crystal  space group  method  enthalpy of formation [eV atom⁻¹]
Sc2NiIrIn4  Amm2  r²SCAN  -0.5
BeCaSiO4  Cm, monoclinic  r²SCAN  -3.1
Ga2ZnAg  C2/c, monoclinic  r²SCAN  0.1
In7Pt4Sr3  C2/m, monoclinic  r²SCAN  -0.8